Pb2HfZrO6 (Fm-3m), on the lattice of Pb2HfTiO6; r²SCAN; electron effective mass 0.27 m_e
LaNaO6Ti2 (P4/mmm, no. 123); PBE+U; atomic volume 12.2 Å^3/atom
GaInN2 (P3m1); PBEsol; atomic volume 13.4 Å^3/atom
Hg3SeTe2 (P-3m1, no. 164); AM05; atomic volume 25.1 Å^3/atom
Al2PSb (P3m1), on the lattice of Al2AsSb; r²SCAN (remark: without LO-TO splitting); ω_max(Γ) 388 1/cm
Al3Ga2In3P8 (Cm, no. 8); PBE0@PBE; computed lowest direct band-gap energy E_dir 2.824 eV
Re2TaTi (P2/m, no. 10), -1% biaxial strain in the (001) plane; PET-OMAD-S (machine-learned potential); strain-induced change in total energy 3.073 meV per atom; average in-plane stress (tensile positive) -3.244 GPa
Ga3AlAs4 (P3m1), at 1 GPa; HSEsol; computed lowest direct band-gap energy E_dir 1.226 eV [expt.: Ga0.75Al0.25As (alloy, F-43m): band gap 1.81 eV (film, 300 K, direct, reflectivity)]
GaIn2Se3 (C2/m, no. 12), -4.5% biaxial strain in the (001) plane; PBE; computed lowest direct band-gap energy E_dir 1.442 eV
Sn2SiGe3 (P3m1); PBE; atomic volume 27.2 Å^3/atom
Pb7SeTe6 (C2/m, no. 12), +1.6% biaxial strain in the (001) plane; PBEsol; cell length a 20.02 Å; unit-cell parameter b 4.595 Å; c-axis lattice parameter 10.91 Å; mass density 8.186 g/cm3; mean NN distance 3.182 Å; d_min(Pb–first shell) 3.109 Å
ZnSnO2 (P4mm), at 2 GPa; r²SCAN+rVV10; computed lowest direct band-gap energy E_dir 1.884 eV
SSeSn, 2D slab, +1% biaxial strain in its plane; PBEsol; lowest zone-center optical phonon frequency (negative if imaginary) 132.9 1/cm
AlHf4N3 (P63/mmc, no. 194); PET-OMAD-S (machine-learned potential); heat of formation -1.56 eV atom⁻¹
CdCuF4 (P4/mmm, no. 123); r²SCAN (remark: not the ground state); net magnetic moment μ 0.00 Bohr magnetons per atom
Al8Fe3Ho2Tm (Immm, no. 71); PBE; heat of formation -0.38 eV atom⁻¹